Computed values

MACE-MPA-0 (machine-learned potential) predicts that Co2Ag3Cu3 in Amm2 has a formation energy of 0.3 eV per atom.
LDA predicts that ZnNi4Sc in F-43m (remark: doubtful: it includes the strain energy of another functional's geometry) has a formation energy of -0.4 eV per atom.
r2SCAN predicts that CrVB2 in Amm2 (+0.75% (001) biaxial strain) has a density of states within about 0.2 eV of the Fermi level of 0.530 states/eV per atom, a mean Fermi velocity of 3.599 10⁵ m/s, an energy relative to the unstrained cell of 1.959 meV/atom and a mean in-plane stress, positive in tension of 4.933 GPa.
PBEsol gives Ca2Zn2GeSn in P-6m2 a volume of 22 Å³ per atom.